Simulation summary

Calculations on FeCoNi2B4 [No. 25] (m/n superlattice, m = 1, n = 1) with DFT-LDA yield an avg. distance from Co to its 7 NNs of 2.097 Å.